First-principles data

Formula & System & Theory & Remark & Result \\
\hline
fcc copper & diffusion of the Al_Cu-V_Cu complex, path: the lowest for long-range travel & RPBE & a rival form or path lies close; the same calculation in PBEsol missed its lab check & migration volume (positive if pressure raises the barrier) 1.8 Å³; slope of the migration barrier with tensile biaxial strain in the (111) plane (minimum over orientations) -22 meV/%; slope of the migration barrier with tensile biaxial strain in the (111) plane (maximum over orientations) -15 meV/%; slope of the migration barrier with tensile strain under uniaxial stress along [100] (minimum over orientations) -54 meV/%; slope of the migration barrier with tensile strain under uniaxial stress along [100] (maximum over orientations) 23 meV/% \\
body-centered cubic niobium & C hopping between interstitial positions, path: the lowest for long-range travel & RPBE & an unconfirmed saddle; the same calculation in PBEsol missed its lab check & migration volume (positive if pressure raises the barrier) 1.1 Å³; slope of the migration barrier with tensile biaxial strain in the (110) plane (minimum over orientations) -37 meV/%; slope of the migration barrier with tensile biaxial strain in the (110) plane (maximum over orientations) 56 meV/%; slope of the migration barrier with tensile strain under uniaxial stress along [100] (minimum over orientations) -37 meV/%; slope of the migration barrier with tensile strain under uniaxial stress along [100] (maximum over orientations) 64 meV/% \\